Task: estimate the GGA-PBEsol result for InZr6Al (P4/mmm).
Answer: mean atomic volume 21 Å³/atom